Task: estimate the r²SCAN result for rutile GeO₂ (P42/mnm) doped with W on 6.25% of the Ge sites (2.2×10²¹ cm⁻³) (neutral dopants repeated periodically, r2SCAN lattice constants of the undoped host, site symmetry mmm (D2h), SOC neglected) (remark: not checked against measurements; another form is close in energy, and other methods may prefer it; dopant states pin the Fermi level, so the carrier count is an estimate).
Answer: average energy of the next-to-lowest majority-spin W d band within the conduction band, from the valence band edge 3.70 eV, minimum energy of the second-lowest majority-spin W d band within the conduction band, measured from the valence-band edge 3.65 eV, maximum energy of the second-lowest majority-spin W d level within the conduction band above the VBM 3.75 eV, filling of the second majority-spin W d level counted up from the lowest, in the conduction band 0.0 % and fraction of the second-lowest majority-spin W d conduction-band state localized on W 76 %